compound; symmetry; system; functional; remark; formation energy [eV]
VWSe4; P-6m2, no. 187; neutral W vacancy defect, 24-atom cell, from the pure elements; r2SCAN; doubtful: it includes the strain energy of another functional's geometry; 4.9
2H-TaSe2; P63/mmc, no. 194; neutral O interstitial, 24-atom cell, Ta-rich; PBE+D3(BJ); -; -1.0
zinc blende InP; F-43m, no. 216; neutral native In interstitial, 32-atom cell, P-rich; PET-OMat-S (machine-learned potential); -; 3.3
ordered Ge0.7Si0.3; Cm, no. 8; neutral Ge-on-Si antisite (site 3 of 3), 30-atom cell, Si-rich; PBE; doubtful: it includes the strain energy of another functional's geometry; 0.0
ordered ZrGe0.5Si0.5O4; I-4, no. 82; neutral Ge-on-Zr antisite (site 2 of 2), 24-atom cell, from the pure elements; PBE+D2; doubtful: it includes the strain energy of another functional's geometry; 8.3
InGaAs2; P-4m2; neutral In vacancy (site 1 of 2), 24-atom cell, from the pure elements; PBE; doubtful: it includes the strain energy of another functional's geometry; 2.4
Zn3SSeTe; P3m1, no. 156; neutral Te-on-S antisite, 24-atom cell, from the pure elements; PET-OMat-S (machine-learned potential); -; 0.6
Nb2TaN3; P-6m2, no. 187; neutral Nb-on-Ta antisite, 24-atom cell, from the pure elements; PBE; doubtful: it includes the strain energy of another functional's geometry; 0.0
epsilon-InSe; P-6m2; neutral In vacancy (site 1 of 2), 32-atom cell, Se-rich; PET-OMat-S+D3(BJ) (machine-learned potential); -; 1.3
ordered CsI0.75Br0.25; Im-3m, no. 229; neutral O interstitial, 32-atom cell, from the pure elements; PBE+D3; doubtful: it includes the strain energy of another functional's geometry; 0.3
ordered Hf0.5Ti0.5Si2; Amm2, no. 38; neutral Si vacancy defect (site 3 of 4), 30-atom cell, from the pure elements; r2SCAN; doubtful: it includes the strain energy of another functional's geometry; 1.3
ordered W0.75Mo0.25S0.5Se1.5; P3m1, no. 156; neutral S-on-Se antisite (site 3 of 6), 36-atom cell, from the pure elements; optB88-vdW; doubtful: it includes the strain energy of another functional's geometry; -0.8
HfTiB2; P21/m; neutral Ti vacancy, 32-atom cell, from the pure elements; PBEsol; doubtful: it includes the strain energy of another functional's geometry; 5.2
Mn2NH; R-3m, no. 166; neutral N vacancy defect, 28-atom cell, from the pure elements; r2SCAN; doubtful; 0.8
Sn3SiO8; Cmmm; neutral Li interstitial, 24-atom cell, from the pure elements; PBE; doubtful: it includes the strain energy of another functional's geometry; -0.5
SnSi7C8; Pm; neutral Si vacancy (site 5 of 7), 32-atom cell, from the pure elements; PBE; -; 6.1
HfO2; P42/nmc; neutral O vacancy, 24-atom cell, Hf-rich; PBEsol; -; 0.9
ZrGeO4; Cmmm, no. 65; neutral Zr-on-Ge antisite, 24-atom cell, from the pure elements; PBE; doubtful: it includes the strain energy of another functional's geometry; -5.1
KPt2S3; R-3m; neutral K vacancy, 24-atom cell, from the pure elements; PBEsol; -; 2.9
ordered Ta0.5Nb0.5Co2; F-43m, no. 216; neutral Ta vacancy defect, 24-atom cell, from the pure elements; MACE-MPA-0 (machine-learned potential); -; 2.6
ordered Ge0.625Si0.375; P1, no. 1; neutral Ge vacancy defect (site 4 of 5), 32-atom cell, Si-rich; r2SCAN+rVV10; doubtful: it includes the strain energy of another functional's geometry; 3.6
L10 FeNi; P4/mmm, no. 123; neutral B interstitial, 32-atom cell, Fe-rich; r2SCAN+rVV10; doubtful: it includes the strain energy of another functional's geometry; 1.0
Ir3Te4Se4; P-1, no. 2; neutral native Se interstitial, 33-atom cell, from the pure elements; rev-vdW-DF2; doubtful: it includes the strain energy of another functional's geometry; 3.8
PbSi4C5; I-4; neutral C vacancy (4-fold site), 30-atom cell, from the pure elements; PBE; doubtful: it includes the strain energy of another functional's geometry; 4.6
rock salt SnTe; -; neutral Sn-on-Te antisite, 32-atom cell, Te-rich; AM05; doubtful: it includes the strain energy of another functional's geometry; 1.7
Sn4As3; R-3m, no. 166; neutral As vacancy defect (site 1 of 2), 28-atom cell, Sn-rich; PBE; -; 0.9
Al2In4As3Sb3; P1, no. 1; neutral Sb vacancy defect (next to 4 In), 24-atom cell, from the pure elements; PBE+D3(BJ); doubtful: it includes the strain energy of another functional's geometry; 1.8
CuPt-ordered Ga2PAs; R3m; neutral Ga-on-As antisite, 28-atom cell, from the pure elements; rSCAN; doubtful: it includes the strain energy of another functional's geometry; 2.5
Ga2In4P3As3; Cm, no. 8; neutral P vacancy defect (site 3 of 3), 36-atom cell, from the pure elements; LDA; doubtful: it includes the strain energy of another functional's geometry; 2.5
ordered Mg0.25Zn0.75O; P3m1, no. 156; neutral Zn vacancy defect (site 3 of 3), 32-atom cell, from the pure elements; PBEsol; -; 5.7
Mo2Zr Laves phase; -; neutral Zr vacancy defect, 24-atom cell, Zr-rich; PBEsol; -; 5.7
Cd3SeTe2; C2, no. 5; neutral Se vacancy defect, 24-atom cell, from the pure elements; PBEsol; -; 2.1